Calculated properties

r2SCAN predicts that a substitutional Pt impurity at the Ga site in zinc-blende GaAs (total spin moment of 0 μB in the -1 charge state and 1 μB in the -2 charge state) (remark: the spin is unsure; a lower electronic state was found; such barriers missed their lab check, and real ones can be far lower) has a height of the crossing point above the initial-state minimum in the configuration coordinate diagram, electron capture at q = -1 of 0.04 eV and an Eb (Marcus), electron capture, q = -1 of 0.04 eV.
r2SCAN gives an interstitial C atom in β-Si3N4 (total spin moment of 0 μB in the +4 charge state and 1 μB in the +3 charge state) (remark: a lower electronic state was found; an unsure charge correction; one charge would lose its carrier to a band; the carrier changes its orbital on the way; such barriers missed their lab check, and real ones can be far lower) a hole capture barrier Eb (classical, CCD, initial charge state q = +3) of 0.64 eV and a Marcus barrier for hole capture in charge state +3 of 0.62 eV.
HSE06 gives a substitutional Se impurity at the O site in InGaZnO4 in P2/m (ordered cation arrangement, O site bonded to 2 Ga and 2 Zn at 2.03 Å on average, net magnetization 0 μB (q = +2), 1 μB (q = +1)) (remark: one charge is never the lowest (negative U); one vibration describes it poorly; such barriers missed their lab check, and real ones can be far lower) a hole capture barrier Eb (classical, CCD, initial charge state q = +1) of 0.13 eV.
HISS gives interstitial C in alpha-Al2O3 in R-3c (net spin 0 μB at charge +4 and 1 μB at charge +3, in a metastable form at charge +3) (remark: the same atoms are lower as another defect; an unsure charge correction; from an extrapolated curve; such barriers missed their lab check, and real ones can be far lower) a height of the crossing point above the initial-state minimum in the configuration coordinate diagram, electron capture at q = +4 of 0.07 eV, an Eb (Marcus), electron capture, q = +4 of 0.06 eV and a Marcus barrier for hole capture in charge state +3 of 2.47 eV.
DD-r2SCAN predicts that interstitial Mo in monoclinic HfO2 in P21/c (net spin 2 μB at charge +4 and 1 μB at charge +3) (remark: the spin is unsure; an unsure charge correction; the host also self-traps holes; such barriers missed their lab check, and real ones can be far lower) has a hole capture barrier Eb (classical, CCD, initial charge state q = +3) of 0.74 eV and a Marcus barrier for hole capture in charge state +3 of 0.70 eV.
HSE06 predicts that a vacancy of Ga in wurtzite GaN in P63mc (net spin 3 μB at charge 0 and 2 μB at charge -1) (remark: the spin is unsure; the carrier changes its orbital on the way; from an extrapolated curve; such barriers missed their lab check, and real ones can be far lower) has a height of the crossing point above the initial-state minimum in the configuration coordinate diagram, electron capture at q = 0 of 0.58 eV and a hole capture barrier Eb (classical, CCD, initial charge state q = -1) of 0.62 eV.
DD-r2SCAN gives a substitutional Pt impurity at the Hf site in HfZrO4 in Pc (net magnetization 1 μB (q = -1), 0 μB (q = -2), metastable geometry for q = -2) (remark: one vibration describes it poorly; the host also self-traps holes; such barriers missed their lab check, and real ones can be far lower) a hole capture barrier Eb (classical, CCD, initial charge state q = -2) of 1.83 eV and a Marcus barrier for hole capture in charge state -2 of 0.68 eV.
HSE06 gives Cr on Ga's site in β-Ga2O3 in C2/m (on the Ga site with 6 O neighbours at a mean 2.00 Å, net spin 1 μB at charge +2 and 2 μB at charge +1, in a metastable form at charge +2) (remark: may be a broken-symmetry spin state; the carrier changes its orbital on the way; from an extrapolated curve; such barriers missed their lab check, and real ones can be far lower) a height of the crossing point above the initial-state minimum in the configuration coordinate diagram, electron capture at q = +2 of 1.11 eV.
r2SCAN predicts that an interstitial Mn atom in c-Si (total spin moment of 4 μB in the +1 charge state and 3 μB in the 0 charge state) (remark: from an extrapolated curve; such barriers missed their lab check, and real ones can be far lower) has a height of the crossing point above the initial-state minimum in the configuration coordinate diagram, electron capture at q = +1 of 0.21 eV and a hole capture barrier Eb (classical, CCD, initial charge state q = 0) of 0.60 eV.
HSE06 predicts that a substitutional Re impurity at the Si site in α-quartz SiO2 in P3_221 (net magnetization 4 μB (q = -1), 3 μB (q = -2), metastable geometry for q = -1) (remark: a lower electronic state was found; the carrier changes its orbital on the way; one vibration describes it poorly; such barriers missed their lab check, and real ones can be far lower) has a height of the crossing point above the initial-state minimum in the configuration coordinate diagram, electron capture at q = -1 of 0.70 eV, an Eb (Marcus), electron capture, q = -1 of 0.12 eV and a Marcus barrier for hole capture in charge state -2 of 0.98 eV.
HISS gives an interstitial W atom in zinc-blende SiGe (chemically ordered alloy, total spin moment of 1 μ_B in the +1 charge state and 0 μ_B in the 0 charge state) (remark: from an extrapolated curve; such barriers missed their lab check, and real ones can be far lower) a hole capture barrier Eb (classical, CCD, initial charge state q = 0) of 0.46 eV.
r2SCAN gives a vacant Si site in hafnon (HfSiO4) (net magnetization 1 μB (q = -1), 2 μB (q = -2), metastable geometry for q = -1) (remark: may be a broken-symmetry spin state; one charge is never the lowest (negative U); the spin is unsure; such barriers missed their lab check, and real ones can be far lower) a hole capture barrier Eb (classical, CCD, initial charge state q = -2) of 0.12 eV and a Marcus barrier for hole capture in charge state -2 of 0.06 eV.